Simulation summary

According to MACE-MPA-0 (machine-learned potential), a neutral vacant nitrogen site in KCdN3O6 in No. 146 (33-atom cell, from the pure elements) has a defect formation energy of 1.32 eV.
According to DFT-r2SCAN, a neutral vacant indium site (9-fold site) in Sr2In in No. 157 (27-atom cell, Sr-rich) has a defect formation energy of 0.17 eV.
At the DFT (LDA) level, neutral hydrogen at an interstitial site in 1T-chromium ditelluride (27-atom cell, Cr-rich) (remark: doubtful: it includes the strain energy of another functional's geometry) shows a defect formation energy of 0.35 eV.
At the r²SCAN+SOC level, a neutral Zr vacancy (site 2 of 4) in HfZr4TiN6 in P3m1 (36-atom cell, from the pure elements) shows a defect formation energy of 2.87 eV.
According to DFT (LDA), a neutral vacant selenium site (site 1 of 4) in Mg2Pb5Se7 in No. 2 (28-atom cell, from the pure elements) (remark: doubtful: it includes the strain energy of another functional's geometry) has a defect formation energy of 2.56 eV.
At the r²SCAN+SOC level, a neutral Ir vacancy in Ti3Ir in Immm (36-atom cell, Ti-rich) (remark: doubtful: it includes the strain energy of another functional's geometry) shows a defect formation energy of 1.36 eV.
At the DFT-HSE06 level, a neutral vacant zirconium site (site 2 of 3) in Hf3Zr5N8 in No. 2 (32-atom cell, from the pure elements) (remark: doubtful: it includes the strain energy of another functional's geometry) shows a defect formation energy of 2.65 eV.
According to DFT-r2SCAN, a neutral Ti-on-Zn antisite in Ti4ZnN2 in Cmcm (42-atom cell, from the pure elements) has a defect formation energy of 2.11 eV.